Task: estimate the r²SCAN-D4//ωB97X-D3(BJ) result for the gas-phase ligand exchange Rh(CH2CHCH2)(CO)2 + Al(CH3)3 → Rh(CH3)(CO)2 + Al(CH2CHCH2)(CH3)2 (remark: not checked against measurements).
Answer: H(products) − H(reactants) at 298 K 149.9 kJ/mol

Q: What does HSE06-D3//r²SCAN+rVV10 give for Cl2 adsorbed on a free monolayer of MoS2, with one top S in 16 missing (coverage 0.72 per nm², reacted: split into Cl (unbound) and Cl (on Mo), 1 Cl-Cl bond opened) (remark: not checked against measurements; other products may be lower)?
A: The reactive chemisorption energy, gas-phase reference (negative = exothermic) is -2.52 eV.

Task: estimate the PBEsol with a finer k-mesh on r²SCAN+rVV10 geometries result for tetragonal (P4mm) PbTiO₃(001) sandwiched between SrO-terminated SrRuO₃(001) electrodes under short-circuit conditions (25 cation planes thick, ending in TiO2, cubic perovskite SrRuO3 strained to fit the film, abrupt single-domain model) (remark: the same calculation in r2SCAN+rVV10 missed its lab check; sensitive to spin; carriers spilled into the film in r2SCAN+rVV10, so barriers and fields reflect a pinned band edge, not the interface; includes any change in the interface's bonding).
Answer: change in electron Schottky barrier height on polarization reversal (P away from minus toward the electrode) 1.58 eV

Q: What does RPBE ΔSCF on r²SCAN+rVV10 geometries give for a C atom (bonded to 3 H and Ga; one of 2 alike) of intact adsorbed GaMe3 on bare (100) face of TiN (coverage 0.86 per nm²) (remark: its lab check passed, but had no case like this; the hole is probably overscreened in this small cell)?
A: The C 1s core-level binding energy (CLBE, Fermi-level reference, aligned to one measured peak) is 284.60 eV.

Task: estimate the transition-state theory on r²SCAN+rVV10 result for the reaction [C4H9O3P]H* + MoF6 → [C4H9O3P]MoF5* + HF at a full inhibitor layer of butylphosphonic acid (bound by BuPO3H2 + OH* → PC4H10O3* + H2O; 3.4 per nm²) on amorphous SiO2 with 4.1 OH per nm² (1.45 nm² cell, gas at 10 Pa) (remark: not checked against measurements; from a constrained structure, not a true saddle; one patch of a glass that a learned potential made; the products lie above the transition state; the slab has a lower form; the top may be a constrained point on the way into the layer; with estimated vibrations).
Answer: log10 of the net rate per site in s⁻¹ at 250 °C, for this reaction in the absence of competing ones -1.4, log10 of the net rate per site in s⁻¹ at 400 °C, for this reaction in the absence of competing ones -0.8 and log10 of the net rate per site in s⁻¹ at 550 °C, for this reaction in the absence of competing ones -0.4

Task: estimate the DFT (LDA) result for wurtzite AlN carrying Be on the cation sublattice at 8.33% site occupancy and O on the anion sublattice at 8.33% site occupancy (stress-free, one quasi-random Al44Be4N44O4 cell) (remark: the same calculation in r2SCAN+rVV10 missed its lab check).
Answer: optical dielectric constant normal to the c-axis 4.34 and ε∞ (E ∥ c) 4.54

Q: What does RPBE//rev-vdW-DF2 give for IrF(ads) → Ir(ads) + F(ads) on B-covered Ir(211) (16.4 B atoms/nm²) (1.09 nm² cell) (remark: the surface itself rearranges; an adsorbed state may be short-lived; the saddle has no imaginary mode on a rigid slab)?
A: The Ea of the reverse step, with the products adsorbed apart as the reference is 1.60 eV.

Task: estimate the DFT (PBEsol) result for cubic C (space group Fd-3m) (in shear on (111) along [-1-12], other stresses relaxed).
Answer: shear force per unit deformed area at 1.4% shear strain 7.02 GPa, shear force per unit deformed area at 3.5% shear strain 17.9 GPa, shear force per unit deformed area at 7% shear strain 36.5 GPa, shear force per unit deformed area at 10.5% shear strain 55.4 GPa, shear force per unit deformed area at 14% shear strain 74.4 GPa and shear force per unit deformed area at 17.5% shear strain 92.9 GPa

Q: What does scalar-relativistic r²SCAN give for a single gas-phase pair of neutral Zn and Br atoms (lowest electronic state found, head-on collision, by centre-of-mass energy) (remark: not checked against measurements)?
A: The r_min at 1 eV is 1.762 Å, the r_min at 3 eV is 1.671 Å, the r_min at 10 eV is 1.497 Å, the r_min at 30 eV is 1.279 Å, the r_min at 100 eV is 1.018 Å and the r_min at 300 eV is 0.803 Å.

Task: estimate the r²SCAN-D4/SMD//B3LYP-D4 result for HF attack on a Si(OH)₃-NHCH₃ cluster representing SiCN with Si–N bond rupture in aqueous medium (3 further explicit waters, etchant at 1 mol/L, associative path) (remark: this method missed its lab check; ωB97M-V's Si-N barriers are far below those from measured etch rates).
Answer: Δ‡G at 25 °C (greatest increase from the reactants or any preceding local minimum) 19.4 kJ/mol and log10 of the per-bond transition state theory rate in s⁻¹ at 25 °C in 1 M etchant 9.4

Task: estimate the transition-state theory on optB88-vdW//r²SCAN+rVV10 result for the reaction [C2H3O2]* + Hf(NEtMe)4 → NEtMe* + [C2H3O2]Hf(NEtMe)3* (Hf(NEtMe)4 = tetrakis(ethylmethylamido)hafnium) at a full inhibitor layer of acetic acid (bound by AcOH → C2H3O2* + ½ H2; 7.4 per nm²) on clean (110) facet of W (1.48 nm² cell, gas at 10 Pa) (remark: not checked against measurements; a surface atom is drawn up, over an unknown barrier; from a constrained structure, not a true saddle; the final products' energy is unknown; with estimated vibrations).
Answer: log10 of the net rate per site in s⁻¹ at 150 °C, for this reaction in the absence of competing ones -91.5, log10 of the net rate per site in s⁻¹ at 250 °C, for this reaction in the absence of competing ones -75.4 and log10 of the net rate per site in s⁻¹ at 350 °C, for this reaction in the absence of competing ones -64.5

Q: What does DFT (r2SCAN) give for a near-interface Si dangling bond with three C back-bonds at Al₂O₃/4H-SiC(0001) (0.8 Å into the 4H-SiC from interface 1, the Si face, (0001), of 4H-SiC against Al2O3, total charge +1, reaction: Si-H → bare Si + H in a nearby bond) (remark: one path at one site in one model; the end is hardly a minimum; the same calculation in HSE06 missed its lab check)?
A: The barrier height for the reverse reaction is 0.02 eV.

Q: What does rev-vdW-DF2 give for atomic Cl adsorbed on Si-terminated CoSi2(111) precovered with 8.1 Cl per nm² (1.12 nm² cell) (remark: the surface itself rearranges)?
A: The d(Cl_ads–Si_surf), shortest is 2.14 Å and the d(Cl_ads–Co_surf), shortest is 2.27 Å.

Q: What does r²SCAN+rVV10 give for the reaction MoO2Cl2 → MoOCl2* + O* on bare (100) face of TiC (1.21 nm² cell)?
A: The Bader charge on the reacting Ti atom in the transition state is 1.79 e, the Bader charge on the reacting C atom in the transition state is -0.63 e, the Bader charge on the reacting Mo atom in the transition state is 1.94 e and the Bader charge on the reacting O atom in the transition state is -1.15 e.

Q: What does DFT (r2SCAN) give for Ag_Cu at the (111) CTB in cubic Cu (space group Fm-3m) (remark: not checked against measurements)?
A: The segregation energy at the site closest to the fault plane (negative = bound) is -0.012 eV.

Task: estimate the r²SCAN-D4//ωB97X-D3(BJ) result for the gas-phase dissociative ionization e⁻ + RuO2 → RuO + O⁺ + 2 e⁻ (remark: not checked against measurements).
Answer: minimum energy thermochemically required for the reaction at 0 K 18.85 eV

Task: estimate the DLPNO-CCSD(T)/CBS//B3LYP-D4 plus ωB97M-V/SMD solvation result for the aqueous SiH(SiH₃)₂-H + HF₂⁻ reaction (Si-H cleavage, Si cluster model) (3 further explicit waters, etchant at 1 mol/L, associative path) (remark: this method missed its lab check; the change with temperature is unreliable).
Answer: log10 of the per-bond transition state theory rate in s⁻¹ at 80 °C in 1 M etchant -1.4

Q: What does LAK on r²SCAN geometries give for InP:C (F-43m, [C] = 1.2×10²¹ cm⁻³, 6.25% of the P sublattice) (periodic array of neutral dopants, at the undoped r2SCAN+rVV10 lattice, no spin-orbit coupling) (remark: the same calculation in HSE06 missed its lab check)?
A: The computed doping-induced band gap change between the host-like band edges is -0.232 eV.

Q: What does r²SCAN-D4//PBE0-D3(BJ) give for the gas-phase reaction SeH(OiPr) → SeH + OiPr (remark: not checked against measurements)?
A: The bond-breaking enthalpy at 298 K is 203.3 kJ/mol.

Task: estimate the r²SCAN+rVV10 result for the P21/c monoclinic phase of HfO₂ with Al dopants at 6.25% of cation sites and charge-neutralizing O vacancies at 1.56% of sites (clamped to the polar phase's (111) plane at 0% biaxial strain, in its own lowest orientation, one quasi-random Hf30Al2O63 cell) (remark: the monoclinic phase is strongly distorted).
Answer: mean atomic charge of Al from Bader analysis 2.59 e, mean atomic charge of Hf from Bader analysis 2.73 e and mean atomic charge of O from Bader analysis -1.38 e

Q: What does r²SCAN ΔSCF on r²SCAN+rVV10 geometries give for a surface O atom (bonded to 2 Ti, and to Hf of the adsorbate; 0.9 Å below the adsorbate-free surface's top heavy atom) beside reacted Hf(NMe2)4 (turned into C8H25HfN4 (with H from the slab, on O and Ti)) on hydroxylated anatase TiO2(001), with 4.7 terminal OH per nm² (coverage 0.78 per nm²) (remark: its lab check passed, but had no case like this; the real surface's full reconstruction is left out; other products may be lower)?
A: The O 1s XPS peak position on a binding-energy scale zeroed at the adsorbate-free surface's vacuum level and calibrated with one measured line is 536.25 eV, the O 1s core-level shift with respect to the substrate line is 0.60 eV, the O 1s XPS shift due to initial-state effects, measured from the substrate's own peak is 0.27 eV and the final-state relaxation term in BE(O 1s) − BE(substrate O 1s) is 0.33 eV.

Task: estimate the rev-vdW-DF2 result for Cl substituting for one Ti atom at a depth of 3.8 Å in Si/Ti-terminated Ti₅Si₃(0001).
Answer: h_Cl above the clean-surface top atomic plane -3.82 Å, Δr(Cl) relative to the lattice site 0.70 Å, d_min(Cl–Ti) 2.46 Å, d_min(Cl–Si) 2.48 Å, net charge on chlorine (Bader partitioning) -0.90 e and maximal displacement magnitude among host atoms 0.37 Å

Task: estimate the DFT (r2SCAN) result for an In atom (with a share of the trapped electrons; neighbours O at 2.09, 2.17, 2.25 and 2.40 Å; nearest metal Zn at 2.67 Å; 3.27 Å from the defect) at interstitial H (charge -1; as a hydroxyl; nearest metals Ga at 2.4 Å, Zn at 2.6 Å, In at 2.9 Å, Zn at 3.0 Å and Zn at 3.0 Å) in amorphous In-Ga-Zn-O (In:Ga:Zn = 1:3:2) (remark: a learned potential made the glass; metals trap two of the electrons, and in HSE06 such forms are almost never as stable as charge +1; includes a lasting rearrangement of the glass).
Answer: change in s-orbital occupation in the atomic sphere relative to the same atom in the defect-free structure 0.12

Q: What does hybrid DFT (HSE06) give for an O vacancy near the interface of amorphous Al2O3 on bixbyite In2O3(001) (0.0 Å into the bixbyite In2O3 from interface 1, at a site bonded to 1 Al + 2 In, Fermi level at the VBM of bixbyite In2O3, against O2 molecules) (remark: one site in one model; not checked against measurements)?
A: The defect formation energy E_f for q = +1 is 2.30 eV.

Q: What does harmonic transition-state theory on r²SCAN+rVV10//rev-vdW-DF2 give for IrH(PF₃)(a) → IrH(a) + PF₃(a), IrAl(110), Al/Ir termination (remark: the same calculation in rev-vdW-DF2 missed its lab check on barriers; only an estimate, as no saddle converged)?
A: The log10(k1/s⁻¹), forward step, T = 200 °C is 1.7, the log10(k1/s⁻¹), forward step, T = 300 °C is 3.5, the log10(k1/s⁻¹), forward step, T = 400 °C is 4.8 and the log10 of the site-normalized backward rate constant in s⁻¹ at unit coverages, 300 °C is 6.2.

Q: What does LAK + Boltzmann transport with a constant mean free path give for monoclinic Ni₅Sb₂ (space group C2/m) (r2SCAN structure, axes b < c < a) (remark: the same calculation in r2SCAN missed its lab check; the mean Hall coefficient's sign depends on the scattering that is assumed)?
A: The ordinary RH at 295 K (low-field limit, directional average, negative if electron-like) is -0.123 ×10⁻¹⁰ m³/C.

Task: estimate the rev-vdW-DF2 result for the reaction Al(CH3)Cl* → Al(CH3)* + Cl* on Al-terminated Al3Ti(110) (remark: this method puts whole depositions too far uphill).
Answer: ΔrE for separately adsorbed species 0.25 eV

Task: estimate the RPBE//rev-vdW-DF2 result for Ta(NH)Cl₃* dissociation into TaCl₃* + NH* on the nitrogen-terminated (10-11) surface of ε-TaN (remark: this method puts whole depositions too far uphill).
Answer: ΔrE for separately adsorbed species 0.13 eV

Q: What does B3LYP-D4/C-PCM with no outer waters give for [Hg(C₃H₃O₄)(OH)(H₂O)₂] in aqueous solution (distorted seesaw, singlet, ligand bound by 1 carboxyl O, protonated at carboxyl O; ligand, in any protonation state: malonate)?
A: The Hg–O(carboxyl) distance is 2.074 Å, the d(Hg–OH) is 2.016 Å, the shortest Hg–OH2 bond length is 2.718 Å and the longest Hg–O(H2O) bond is 2.815 Å.

Q: What does r²SCAN+rVV10//rev-vdW-DF2 give for CHCCCH adsorbed on Si-terminated IrSi(011) (axes b < a < c) (remark: the same calculation in rev-vdW-DF2 missed its lab check on binding energies)?
A: The ΔG_ads (harmonic approximation, 200 °C, 10 Pa) is -2.09 eV, the ΔG_ads (harmonic approximation, 300 °C, 10 Pa) is -1.80 eV and the ΔG_ads (harmonic approximation, 400 °C, 10 Pa) is -1.51 eV.

Task: estimate the DFT (r2SCAN) result for Na at an interstitial site complexed with B at a substitutional site (Naᵢ–B_Si) in Si (charge 0, C3v symmetry, atom: the defect's B, with 4 Si and 1 Na as neighbours).
Answer: largest principal self-force constant with all other atoms frozen 16.6 eV/Å², intermediate principal value of the onsite force-constant tensor Φii (all other atoms clamped) 9.10 eV/Å² and minimum principal value of the onsite force-constant tensor Φii (all other atoms clamped) 8.87 eV/Å²

Q: What does DFT (r2SCAN) give for an O atom (bonded to 3 In and 1 Ga; 3.69 Å from the defect) at an O vacancy (charge 0; the missing O was bonded to 2 In and 1 Ga; nearest metals In at 1.7 Å, In at 1.8 Å, Ga at 2.2 Å, In at 3.6 Å and Zn at 3.8 Å) in amorphous In-Ga-Zn-O (In:Ga:Zn = 10:1:1) (remark: not checked against measurements; a learned potential made the glass; it may ionize in a larger cell; with the core hole its sign may differ)?
A: The initial-state ΔBE(O 1s) vs. the O mean in the defect-free film is 0.08 eV and the change in the atom's initial-state O 1s binding energy on introducing the defect is -0.08 eV.